DFT results

optB88-vdW//r2SCAN+rVV10 gives the reaction [CH3O3S]* + Ru(tmm)(CO)3 → [CH3O3S]Ru(tmm)(CO)2* + CO (Ru(tmm)(CO)3 = tricarbonyl(trimethylenemethane)ruthenium) at a full inhibitor layer of methanesulfonic acid (bound by MeSO3H + OH* → CH3SO3* + H2O; 0.7 per nm²) on methylated amorphous SiO2 (a model of SiOCH), with 2.8 Si-CH3 and 1.4 OH per nm² (1.45 nm² cell) (remark: not checked against measurements; an unconfirmed saddle; one patch of a glass that a learned potential made; the slab may have a lower form) a transition-state energy (relative to the separated reactants) of 1.22 eV and an activation barrier (from the adsorbed state) of 1.87 eV.
rev-vdW-DF2//r2SCAN+rVV10 predicts that the reaction CCTBA → C12H9Co2O6* + H* (by C-H scission; CCTBA = dicobalt hexacarbonyl tert-butylacetylene) on bare Ru(0001) (1.01 nm² cell) (remark: r2SCAN+rVV10 missed its lab check on barriers) has a transition-state energy (relative to the separated reactants) of -6.11 eV.